{"compound": "K2SrCeF8", "space_group": "#119", "method": "r²SCAN", "field gradient Vzz (F) [×10²¹ V/m²]": 4.16, "field gradient's asymmetry (F)": 0.07}
{"compound": "Cu2ZnGeSe4", "space_group": "I-4", "method": "r²SCAN", "electron mass (in the ab plane) [m_e]": 0.084, "electron mass (along c) [m_e]": 0.074}
{"compound": "Cr5As4", "space_group": "I4/m", "method": "r²SCAN", "elastic constant (C11) [GPa]": 103, "elastic constant (C12) [GPa]": 57.1, "elastic constant (C13) [GPa]": 22.5, "elastic constant (C33) [GPa]": 138, "elastic constant (C44) [GPa]": 57.0, "elastic constant (C66) [GPa]": 67.3}
{"compound": "KPuVBr6", "space_group": "#163", "method": "r²SCAN+U+rVV10", "formation energy [eV per atom]": -1.68}